First-principles data

compound & space group & functional & remark & net magnetization [μB per atom] \\
\hline
DyInI3Br & P21/c & r2SCAN+rVV10 & 4f moments left out & 0.00 \\
CdZnGeSiAs4 & I-4 & DFT (r2SCAN) & - & 0.00 \\
MnO2 & Pbcn & hybrid DFT (HSE06) & - & 0.00 \\
NaTlZn3O4 & P21/c & DFT (r2SCAN) & - & 0.00 \\
NaAsS2 & Cc & r2SCAN+rVV10 & - & 0.00 \\
Li5Sc2TaSb16O32 & C222 & r2SCAN+rVV10 & - & 0.00 \\
Na2CdSnTe4 & I-42m & HSE06+D3 & - & 0.00 \\
GaVO4 & Cmcm & DFT (r2SCAN) & - & 0.00 \\
B2OS2 & P-3m1 & rev-vdW-DF2 & - & 0.00 \\
TlPd2Se3 & P-3m1 & r2SCAN+rVV10 & - & 0.00 \\
InAl4N5 & Cc & hybrid DFT (HSE06) & - & 0.00 \\
PbU2O2 & I4/mmm & DFT (r2SCAN) & - & 0.00 \\
MnFeCoNiB4 & Pm & DFT (r2SCAN) & - & 0.00 \\
ZrCuAl4 & I4/mmm & DFT (r2SCAN) & - & 0.00 \\
Li2O2 & P-6 & DFT (r2SCAN) & - & 0.00 \\
VGe & P213 & DFT (r2SCAN) & - & 0.00 \\
Cu3GaS4 & Pmn21 & DFT (r2SCAN) & - & 0.00 \\
In4Sb3P & Pmm2 & r2SCAN+rVV10 & - & 0.00 \\
Li4MoO5 & C2/c & r2SCAN+U & - & 0.00 \\
V2BeC2 & P63/mmc & DFT (r2SCAN) & - & 0.00 \\
BeMoN2 & R3m & r2SCAN+rVV10 & - & 0.00 \\
CaNiH3 & Pm-3m & revTPSS & - & 0.00 \\
Fe5AlSi4 & P4/mmm & DFT (r2SCAN) & - & 0.00 \\
L12 Cu3Zn & - & DFT (r2SCAN) & - & 0.00 \\
BaSnV2O7 & Pc & r2SCAN+rVV10 & - & 0.00 \\
Mg3BN & P-3m1 & DFT (PBEsol) & - & 0.00 \\
GaAl3Sb4 & I-42m & r2SCAN+rVV10 & - & 0.00 \\
Ba2Ru3O9 & I23 & DFT (r2SCAN) & - & 0.00 \\
Ca3LaTaV2WO12 & P21 & r2SCAN+U & - & 0.00 \\
ZnAs2 & P21/c & DFT (r2SCAN) & - & 0.00 \\
β-CrPO4 & Cmcm & r2SCAN+U & - & 0.00 \\
Cu3Au3Ta2Te8 & R3m & hybrid DFT (HSE06) & - & 0.00 \\